Computed values

Formula	Space group	System	Functional	Remark	E_form [eV per atom]	observed
K₂La₂V₃O₁₀	No. 139	-	PBE+U	-	-2.90	-
Al3Ge2	P4/mbm	-	MACE-MPA-0 (machine-learned potential)	-	0.16	-
Ba₂Rh₂N₃F₃	No. 42	-	GGA-PBE	-	-1.24	-
Ti3Nb2N5	R-3m	-	rev-vdW-DF2	doubtful: it includes the strain energy of another functional's geometry	-1.70	-
Hf₃SnO₈	No. 38	-	revTPSS	doubtful: it includes the strain energy of another functional's geometry	-3.03	-
BaSr₂TiWO₈	No. 160	-	GGA-PBEsol	-	-2.88	-
cubic titanium dioxide	No. 225	-	LDA	-	-3.19	TiO2 (phase not stated): formation enthalpy -218 kcal/mol, or -3.151 eV/atom (298 K)
BaSrIrO₄	No. 107	-	GGA-PBEsol	-	-2.00	-
InBPAs	No. 160	-	GGA-PBEsol	-	0.13	-
Rb₂CdSeSO₆	No. 166	R-3m site ordering, fraction of unlike pairs = 100%	MACE-MPA-0+D3(BJ) (machine-learned potential)	-	-1.62	-
GaAl2N3	Cm	Cm order with 50% unlike pairs	PBE+D3	doubtful: it includes the strain energy of another functional's geometry	-1.10	-
In₂GaSb₃	No. 156	-	r²SCAN	-	-0.22	-
SnC₅	No. 156	-	GGA-PBEsol	-	1.13	-
Na₂KS₃	No. 38	-	SevenNet-l3i5 (machine-learned potential)	-	-0.87	-
In4AlP2As3	I-4m2	-	r²SCAN	-	-0.43	-
SrPbZr2O6	I-42m	-	WC	doubtful: it includes the strain energy of another functional's geometry	-3.15	-
Sr₂ZrPbO₆	No. 87	-	SevenNet-0 (machine-learned potential)	-	-2.49	-
LiScCu₂O₄	No. 123	-	GGA-PBE	-	-1.60	-
HfGeSi₂O₈	No. 143	-	r²SCAN	-	-2.82	-
TaWGe₂Si₂	No. 38	-	GGA-PBE	-	-0.19	-
Sb3TeSe2	P-3m1	-	PBE+D3(BJ)	-	-0.17	-
TiReSSe₃	No. 156	-	PBE+D3(BJ)	-	-0.62	-
InAlB₂N₄	No. 160	-	PET-OMAD-S (machine-learned potential)	-	-0.49	-
Fe₂SSe	No. 99	-	rev-vdW-DF2	-	-0.46	-